orthorhombic Hf2CoP (Amm2, no. 38) / SevenNet-0 (machine-learned potential) / lowest optical phonon at the zone centre (negative if imaginary): 98.39 cm⁻¹
LaZrAu2Ge2 (P-3m1) / SevenNet-0 (machine-learned potential) / lowest optical phonon at the zone centre (negative if imaginary): 41.26 cm⁻¹
tetragonal Ta2NbC2Si (I4mm, no. 107) / DFT-PBEsol / lowest optical phonon at the zone centre (negative if imaginary): 87.74 cm⁻¹
hexagonal Ti2RhPtSi2 (P-6m2, no. 187) / DFT-HSE06 / lowest optical phonon at the zone centre (negative if imaginary): 62.87 cm⁻¹